Calculated properties

We ran r2SCAN on monoclinic GeZn (Cm, monoclinic) and found that its enthalpy of formation is 0.23 eV atom⁻¹.
We ran PBEsol on rhombohedral As4In4SZn (R3m, rhombohedral) and found that its enthalpy of formation is -0.26 eV atom⁻¹.
We ran r2SCAN on monoclinic As4Ba3Mg2Sr (Cm, monoclinic) and found that its enthalpy of formation is -1.28 eV atom⁻¹.
When Zn2SSe (I-42d) is calculated with HSE06, the enthalpy of formation is -0.92 eV atom⁻¹.
When tetragonal AlCu2InNi2Ti2 (P-4m2, tetragonal) is calculated with HSE06, the enthalpy of formation is -0.39 eV atom⁻¹.
We ran HSE06 on trigonal Ge5S5SnTe (P3m1, trigonal) (remark: doubtful: it relaxed to a cell whose proportions differ from the given one's by over 8%) and found that its enthalpy of formation is -0.12 eV atom⁻¹.
When tetragonal AgAlCl4 (I-4, tetragonal) is calculated with MS2 (remark: doubtful: it includes the strain energy of another functional's geometry), the enthalpy of formation is -1.26 eV atom⁻¹.
We ran MACE-MPA-0+D3(BJ) (machine-learned potential) on orthorhombic AgNaRb2Te4Ti (C222, orthorhombic) and found that its enthalpy of formation is -0.75 eV atom⁻¹.
We ran PBEsol on Zr3Mg2 (R-3m) and found that its enthalpy of formation is 0.14 eV atom⁻¹.
When hexagonal Ga2Ru3Sr (P6/mmm, hexagonal) is calculated with PET-OMat-S (machine-learned potential), the enthalpy of formation is -0.09 eV atom⁻¹.
When CsLi2AsBr6 (R-3) is calculated with r2SCAN+SOC, the enthalpy of formation is -1.40 eV atom⁻¹.
When rhombohedral Br6MgNa2Sn (R3, rhombohedral) is calculated with r2SCAN, the enthalpy of formation is -1.56 eV atom⁻¹.
We ran r2SCAN on hexagonal BaBiCu (P-6m2, hexagonal) and found that its enthalpy of formation is -0.67 eV atom⁻¹.
We ran PBEsol on ZrCu2Ge (P63/mmc) and found that its enthalpy of formation is -0.37 eV atom⁻¹.
We ran HSE06 on tetragonal GeLi2Te4Zn (I-42m, tetragonal) and found that its enthalpy of formation is -0.61 eV atom⁻¹.
When tetragonal FeMn4Pd3 (P4/mmm, tetragonal) is calculated with r2SCAN, the enthalpy of formation is -0.30 eV atom⁻¹.